Simulation summary

Ruddlesden-Popper Sr5Ti4O13 with 2 La for Sr and 2 Al for Ti in 2 formula units, lowest arrangement found, stress-free, space group P-1, the ideal Ruddlesden-Popper cell's axes a ≤ b
functional: DFT-PBEsol
remark: the same calculation in PBEsol on the r2SCAN+rVV10 structure missed its lab check; its symmetry isn't settled
optical dielectric constant ε_opt (E ∥ a): 5.39
electronic dielectric constant ε∞ along b: 5.39
optical permittivity ε∞ along c: 5.20

SiO2 (amorphous, densified), reaction Si-O + NH3 → Si-NH2 + H-O of one molecule with one Si-O bond, for one representative 1.62 Å Si–O bond, attacked Si coordinated by 4 O, leaving O by 2 Si, Si–O–Si angle 137°
functional: r2SCAN+rVV10
remark: barely checked against measurements; the glass is a bond-switching model; probably about 0.2 eV too low, to judge by coupled cluster on molecules; the attacked bond doesn't fully break
ΔE‡ (relative to the separated gas molecule and glass): 2.31 eV

short-circuited Ta(110)/HfO2(001)/Ta(110) capacitor with a polar Pca2_1 film, single-domain ferroelectric 8 cation planes thick, misfit taken up by straining bcc Ta, abrupt interfaces, taking P = 0 for cubic fluorite
functional: r2SCAN+rVV10
remark: not checked against measurements
internal electric field along the film normal (positive along the polarization): 4.0 MV/cm

ZB gallium(III) arsenide, Ga on the As site adjacent to a S-for-As substitution (GaAs–SAs), charge 0, spin 1/2, about C1 symmetry, nucleus: Ga with 1 Ga at 2.43 Å and 3 As at 2.46 to 2.51 Å, 2.43 Å from the atom with the most spin
functional: hybrid DFT (HSE06)
remark: sensitive to the k-mesh; the isotropic part lacks core polarization
principal value of A(⁶⁹Ga) closest to zero: 160 MHz
intermediate-magnitude principal value of the ⁶⁹Ga hyperfine tensor: 165 MHz
⁶⁹Ga A-tensor eigenvalue of largest magnitude: 225 MHz

wurtzite aluminum nitride (space group P63mc), Mg-for-Al substitution (MgAl), N↑ − N↓ equivalent to 1 μB at q = 0 and 0 μB at q = -1
functional: HISS
remark: from an extrapolated curve; such barriers missed their lab check, and real ones can be far lower
classical thermal barrier for hole capture from the 1D configuration-coordinate model, starting charge state -1: 0.02 eV

amorphous Ga-Zn oxide (Ga:Zn = 1:2), Zn atom (bonded to 4 O; 3.96 Å from the defect) at an O vacancy holding one H (charge -1; as H on metal; the missing O was bonded to 3 Ga; nearest metals Ga at 1.5 Å, Ga at 1.9 Å, Ga at 2.0 Å, Zn at 2.5 Å and Zn at 3.4 Å)
functional: HSE06 on r2SCAN geometries
remark: such values missed their lab check; a learned potential made the glass; it may ionize in a larger cell; metals trap two of the electrons, and in HSE06 such forms are almost never as stable as charge +1
⁶⁷Zn quadrupolar coupling constant C_Q: -25.0 MHz

bromellite (beryllia), Gd-for-Be substitution (GdBe)
functional: r2SCAN with HSE06 band edges
remark: the carriers may be the host's own; this method missed its lab check on levels
no-phonon line energy for hole trapping by the defect in charge state 0: 7.81 eV
Franck–Condon shift for hole capture at charge 0: 1.08 eV
mean phonon energy Eph for capture of a hole by the 0 charge state: 104 meV
lower-bound estimate of the Huang–Rhys parameter S for hole trapping in charge state 0: 10.4
classical energy barrier for hole capture by multiphonon emission at charge 0: 10.43 eV
free-to-bound emission linewidth at 300 K (hole capture in charge state 0): 0.81 eV

interstitial H near the HfO2/Si(001) interface, 0.7 Å into the amorphous HfO2 from interface 1, the upper (001) face of Si against HfO2, bonded to 1 O at charge +1, bonded to 1 Hf + 1 Si at charge -1
functional: HISS
remark: one site in one model; a metastable level in HSE06; its rebonding leaves an atom further out short of a bond; the same calculation in HSE06 missed its lab check
0/-1 trap level above the silicon valence band edge: 0.26 eV

interstitial H near the HfO2/Ge(001) interface, 5.3 Å into the Ge from interface 2, lower (001) face of Ge against HfO2, bonded to 2 Ge at charge +1 and to 1 Ge at charge -1
functional: DFT (r2SCAN)
remark: one site in one model; a metastable level in HSE06; its depth differs with its charge; the same calculation in HSE06 missed its lab check
+1/0 trap level above the germanium valence band edge: 0.26 eV

Si2N2O (space group Cmc21), P on Si's site next to P on Si's site, charge +1, spin 1/2, about C1 symmetry, nucleus: Si with 1 O at 1.61 Å and 3 N at 1.71 to 1.75 Å, 3.01 Å from the atom with the most spin
functional: hybrid DFT (HSE06)
remark: this charge is never the stable one; the isotropic part lacks core polarization
²⁹Si HFC Axx (principal value of smallest magnitude): -14.6 MHz
²⁹Si principal hyperfine coupling constant (intermediate in magnitude): -15.0 MHz
largest-magnitude principal value of the ²⁹Si hyperfine tensor: -19.8 MHz

LaAlO3 with an amorphous structure, one Ne atom, most favorable site in one cell, center to nearest glass atom 2.4 Å before insertion, shortest contact after insertion 2.60 Å for Ne–O, no thermal motion
functional: r2SCAN+rVV10
remark: a learned potential made the glass
harmonic wavenumber ν̃ of the highest-frequency guest mode in a rigid glass matrix: 190 cm⁻¹
2nd highest harmonic vibrational wavenumber of the guest in the rigid glass: 160 cm⁻¹
3rd highest harmonic normal-mode frequency of the gas species with the glass network fixed: 50 cm⁻¹

bare Ni(111), ordered monolayer of the thiol C11H24OS (R-SH → RS* + ½ H2, R = 11-hydroxyundecyl), 5.5 molecules per nm², 2 per cell
functional: r2SCAN+rVV10 on rev-vdW-DF2 geometries
remark: not checked against measurements; uncertain by about 0.2 μB
adsorbate-induced shift in the spin moment of the FM slab: -0.3 μB per molecule